[r²SCAN, for the best-conducting or the mean polarisation] Ca2NiPd2 in Immm: energy of the lowest plasmon for the best-conducting or the mean polarisation = 8.08 eV
[r²SCAN, for the best-conducting or the mean polarisation] Tb2MnC4 in Ibam, No. 72 (remark: above a zero of ε1 at 0.20 eV that is too damped to count): energy of the lowest plasmon for the best-conducting or the mean polarisation = 16.87 eV
[r²SCAN, for the best-conducting or the mean polarisation] La3BiO2 in I4/mmm, No. 139 (remark: above a zero of ε1 at 1.68 eV that is too damped to count): energy of the lowest plasmon for the best-conducting or the mean polarisation = 13.03 eV
[r²SCAN, for the best-conducting or the mean polarisation] Er4UC4 in C2/m, No. 12 (remark: above a zero of ε1 at 0.34 eV that is too damped to count): energy of the lowest plasmon for the best-conducting or the mean polarisation = 15.06 eV
[r²SCAN, for the best-conducting or the mean polarisation] BaAu2Sn2 in P4/nmm, No. 129: energy of the lowest plasmon for the best-conducting or the mean polarisation = 11.09 eV
[r²SCAN, for the best-conducting or the mean polarisation] ScHf3N4 in Cmmm, No. 65: energy of the lowest plasmon for the best-conducting or the mean polarisation = 2.98 eV
[r²SCAN, for the best-conducting or the mean polarisation] FeGa2Al6 in P-1, No. 2, wavelength: 555, thickness: 10: energy of the lowest plasmon for the best-conducting or the mean polarisation = 15.91 eV
[r²SCAN, for the best-conducting or the mean polarisation] thallium molybdenum purple bronze (TlMo6O17) (remark: above a zero of ε1 at 1.09 eV that is too damped to count): energy of the lowest plasmon for the best-conducting or the mean polarisation = 1.97 eV
[r²SCAN+rVV10, for the best-conducting or the mean polarisation] In3SbTe2 (IST) in Immm, No. 71 (remark: above a zero of ε1 at 1.39 eV that is too damped to count): energy of the lowest plasmon for the best-conducting or the mean polarisation = 14.10 eV
[r²SCAN, for the best-conducting or the mean polarisation] Cu5As2 in Ibam (remark: above a zero of ε1 at 1.52 eV that is too damped to count): energy of the lowest plasmon for the best-conducting or the mean polarisation = 17.37 eV
[r²SCAN, for the best-conducting or the mean polarisation] NbCuGe in Pnma (remark: above a zero of ε1 at 0.16 eV that is too damped to count): energy of the lowest plasmon for the best-conducting or the mean polarisation = 19.55 eV
[r²SCAN, for the best-conducting or the mean polarisation] SrRhP in P2_13, No. 198, wavelength: 633, thickness: 10 (remark: above a zero of ε1 at 0.32 eV that is too damped to count): energy of the lowest plasmon for the best-conducting or the mean polarisation = 13.93 eV